Within DFT (PBEsol), rhombohedral Co1 Cr1 O3 (R-3, rhombohedral) (remark: doubtful: the gap is so narrow that the bands may be inverted) is found to have a hole effective mass mh* harmonically averaged over directions of 4.151 m_e.

Within MS-PBEl, rhombohedral Be2 Cd1 Se4 Zn1 (R3m, rhombohedral) is found to have a hole effective mass mh* harmonically averaged over directions of 0.474 m_e.

Within N12, monoclinic Ga2 Se2 Te2 Zn1 (C2, monoclinic) is found to have a hole effective mass mh* harmonically averaged over directions of 0.232 m_e, an isotropic shear modulus μ (Hill approximation) of 22.67 GPa, a Young's modulus E in the Hill approximation of 56.30 GPa, a frequency of the highest optical mode at Γ in the computed cell of 233.7 cm-1, a Poisson's ratio (Voigt–Reuss–Hill average) of 0.242 and a longitudinal wave speed cL in a polycrystal of 3.512 km s⁻¹.

rhombohedral Bi2 Ge1 S4 (R-3m, rhombohedral) was studied in rVV10, where its hole effective mass mh* harmonically averaged over directions equals 0.379 m_e, its isotropic shear modulus μ (Hill approximation) equals 25.27 GPa, its Young's modulus E in the Hill approximation equals 63.03 GPa, its elastic stiffness coefficient c11 equals 96.65 GPa and its elastic stiffness coefficient c12 equals 27.25 GPa.

Sc2Se2Te (R3m) was studied in rVV10, where its hole effective mass mh* harmonically averaged over directions equals 0.413 m_e, its isotropic shear modulus μ (Hill approximation) equals 20.53 GPa, its Young's modulus E in the Hill approximation equals 51.65 GPa, its elastic stiffness coefficient c11 equals 88.29 GPa and its elastic stiffness coefficient c12 equals 23.64 GPa.

tetragonal Ge1 Mg4 O8 Si1 (I-4, tetragonal) was studied in r2SCAN+D3(BJ)-ATM (remark: doubtful), where its hole effective mass mh* harmonically averaged over directions equals 6.041 m_e.

Within r2SCAN meta-GGA, Mg3ZrTi2N6 (C2/m) is found to have a hole effective mass mh* harmonically averaged over directions of 0.447 m_e, a frequency of the highest optical mode at Γ in the computed cell of 698.0 cm-1 and a mixing energy relative to MgTiN2 and MgZrN2 in the R-3m structure of 23.53 meV atom⁻¹.

Within rev-vdW-DF2, Na2Ag2ThS4 (C2/m) is found to have a hole effective mass mh* harmonically averaged over directions of 0.774 m_e.

Within r2SCAN meta-GGA, rhombohedral As1 P6 Sb1 (R3, rhombohedral) (remark: doubtful) is found to have a hole effective mass mh* harmonically averaged over directions of 0.612 m_e.

tetragonal Al1 Ba1 Bi2 Li1 (I-4m2, tetragonal) was studied in mTASK, where its hole effective mass mh* harmonically averaged over directions equals 0.169 m_e.

Within r2SCAN meta-GGA, orthorhombic Cd3 Mg2 S1 Te4 (Imm2, orthorhombic) is found to have a hole effective mass mh* harmonically averaged over directions of 0.408 m_e.

Within r2SCAN meta-GGA, RbAg2RhF6 (R-3) (remark: doubtful) is found to have a hole effective mass mh* harmonically averaged over directions of 7.553 m_e.